Q: What does DFT-HSE06 give for the (100) surface plane of BaI4 (P-1, No. 2) (23.0 Å thick film)?
A: The γ_surf is 0.11 J/m2.

Task: estimate the PET-OMat-S (machine-learned potential) result for Ti3Ir2Pd (P4/mmm, No. 123) (remark: without LO-TO splitting).
Answer: highest Γ-point phonon frequency 290 cm-1

Task: estimate the r²SCAN+rVV10 result for Mg incorporated on the Mn sublattice (Mg_Mn) in β-Mn3Al9Si (1/6 substitution) (remark: doubtful: the moment doesn't fit the electron count, so bands are partly filled on this k-mesh).
Answer: total spin magnetic moment of the cell 8.407 μ_B and maximum local spin moment 2.170 μ_B

Task: estimate the DFT-PBEsol result for Lu2O2Se (lutetium oxyselenide) (P63/mmc, No. 194).
Answer: lowest q = 0 optical phonon frequency ν_opt (minus sign if imaginary) 56.65 cm-1, average electronic part of the relative permittivity 5.878 and isotropically averaged refractive index n(λ → ∞) 2.424

Q: What does vdW-DF2 give for the (100) surface of Nb2PdSi2 (P4/mbm) (12.8 Å film)?
A: The DOS within ~0.2 eV of E_F is 0.760 states/eV per atom.

Q: What does HISS give for a neutral Au interstitial in Au3In4 (C2/m) (28-atom cell)?
A: The DOS within ~0.4 eV of E_F is 0.283 states/eV per atom.

Q: What does DFT-PBEsol give for BaPtMnGa (Cm, No. 8)?
A: The DOS within ~0.4 eV of E_F is 0.684 states/eV per atom, the spin polarization near the Fermi level is -29.27 % and the maximum local spin moment is 3.347 μ_B.

Task: estimate the PET-MAD-S 1.6+D3(BJ) (machine-learned potential) result for Sb6S2Te7 (C2/m, No. 12).
Answer: V/N 31.0 Å3/atom

Task: estimate the DFT-PBEsol result for Cr3W2 (C2/m, No. 12).
Answer: DOS within ~0.4 eV of E_F 0.752 states/eV per atom

Task: estimate the vdW-DF-C09 result for neutral Pb on the Zr site (Pb_Zr) (5-fold site) in Zr5Pb3 (P63/mcm, No. 193) (32-atom simulation cell).
Answer: DOS within ~0.4 eV of E_F 0.756 states/eV per atom

Q: What does DFT (LDA) give for the (110) surface plane of MgPtCuIn (F-43m, No. 216) (6.7 Å thick film) (remark: doubtful: it includes the strain energy of another functional's geometry)?
A: The γ_surf is 1.41 J/m2.

Task: estimate the PET-OMat-S (machine-learned potential) result for Si incorporated on the Ga sublattice (Si_Ga) (site 1 of 3) in Ga3Al4P6As (Cm, No. 8) (1/9 substitution).
Answer: energy of substitution 0.67 eV

Task: estimate the DFT-HSE06 result for Ca3V2O8 (tricalcium divanadate) (C2/m, No. 12).
Answer: E_form -2.95 eV per atom
In experiments on Ca3V2O8 (R3c), the formation enthalpy is -3782.5 kJ/mol (298 K).

Q: What does PET-OMat-S (machine-learned potential) give for Nb8InHgAl2C4 (Imm2, No. 44)?
A: The incompressibility is 155 GPa.

Q: What does DFT-HSE06 give for AgIr2Cu21 (P2/m)?
A: The V/N is 12.4 Å3/atom.

Task: estimate the DFT (LDA) result for the (100) surface plane of CrAsTe (Pca21, No. 29) (12.6 Å thick film).
Answer: net magnetic moment μ 1.00 Bohr magnetons per atom

Task: estimate the DFT-PBEsol result for a neutral missing O atom (v_O) (5-fold site) in Sr6NbO8 (Fm-3m, No. 225) (30-atom simulation cell).
Answer: DOS within ~0.4 eV of E_F 0.416 states/eV per atom

Q: What does DFT-r2SCAN give for the (11-20) surface plane of Ca3N2 (tricalcium dinitride) (P-3m1, No. 164) (9.6 Å thick film)?
A: The VBM depth below vacuum is 2.94 eV.

Task: estimate the LDA+U result for neutral Cu in an interstitial position (Cu_i) in melilite-type K2CoV2O7 (24-atom simulation cell).
Answer: total spin magnetic moment of the cell 7 μ_B and maximum local spin moment 2.606 μ_B

Task: estimate the DFT-r2SCAN result for Hf substituting for Ac in Na2AcBiSe4 (P2/m) (1 in 4).
Answer: a-axis lattice constant 7.402 Å, lattice parameter b 4.378 Å, unit cell dimension c 7.363 Å, ⟨d⟩ from the doped site to its 6 NNs 2.727 Å and ΔV/V (per-atom volumes) -2.405 %

Q: What does DFT-HSE06 give for Ca substituting for Cu in stannite Cu2CdSnS4 (I-42m) (25% Ca) (remark: doubtful)?
A: The theoretical maximum bandgap in the neighbourhood of the Fermi energy is 0.731 eV.
As measured, undoped Cu2CdSnS4 (I-42m) has a band gap of 1.41 eV.

Task: estimate the HSEsol result for NbSnS2Se2 (C2/m, No. 12).
Answer: theoretical band gap 0.00 eV

Q: What does optB88-vdW give for Pb incorporated on the In sublattice (Pb_In) (site 2 of 3) in Pt3In2 (P63/mmc, No. 194) (1/16 substitution) (remark: doubtful: it includes the strain energy of another functional's geometry)?
A: The energy of substitution is 1.30 eV.

Task: estimate the HSEsol result for a 2D sheet of CrSeI (Pmmn, No. 59) (number of layers: 2).
Answer: VBM depth below vacuum 6.08 eV

Task: estimate the r²SCAN+D3(BJ) result for the (001) surface plane of Ti2AlO5 (Cmcm, No. 63) (14.5 Å thick film).
Answer: vacuum work function 3.16 eV

Task: estimate the DFT-r2SCAN result for Ga incorporated on the Sn sublattice (Ga_Sn) in BaCu2SnSe4 (barium copper tin selenide) (Ama2, No. 40) (1/4 substitution).
Answer: energy of substitution -0.44 eV

Task: estimate the r²SCAN+SOC result for Sb substituting for S in PtRh2S4 (I41/amd) (1 in 16).
Answer: DOS within ~0.4 eV of E_F 0.482 states/eV per atom

Q: What does DFT-HSE06 give for the (110) surface of NbAlC (P4/nmm) (8.9 Å film) (remark: doubtful: it includes the strain energy of another functional's geometry)?
A: The γ_surf is 1.31 J/m2.

Q: What does DFT-r2SCAN give for Si incorporated on the Al sublattice (Si_Al) in TiTa2AlC2 (P63/mmc, No. 194) (1/8 substitution)?
A: The DOS within ~0.4 eV of E_F is 0.271 states/eV per atom.

Task: estimate the DFT-r2SCAN result for the (11-20) surface plane of Sn2AsTe (R3m, No. 160) (6.1 Å thick film).
Answer: DOS within ~0.2 eV of E_F 0.348 states/eV per atom

Q: What does B3LYP give for Ba2TiSnO6 (Fm-3m, No. 225)?
A: The theoretical maximum bandgap in the neighbourhood of the Fermi energy is 4.729 eV and the theoretical energy separation between the highest filled and lowest empty states is 4.729 eV.

Task: estimate the PET-OMat-S (machine-learned potential) result for Hf2IrAl3 (P63/mmc, No. 194).
Answer: incompressibility 147 GPa